Simulation summary

compound & space group & case & method & result \\
\hline
Ag2CdVTe4 & I-42m & -1% uniaxial strain along [001] & HSE06 & magnetic moment 0.1 Bohr magnetons per atom \\
AgIn$_2$SnBi & P3m1, No. 156 & - & HSE06 & near-Fermi-level density of states (DOS, window half-width ≈ 0.2 eV) 0.403 states/eV per atom \\
Ti4Cu & I4/m & - & vdW-DF-cx & near-Fermi-level density of states (DOS, window half-width ≈ 0.2 eV) 1.494 states/eV per atom \\
CdBeSSe & P3m1, No. 156 & - & PBEsol & elastic Debye temperature θ$_D$ 272.8 K \\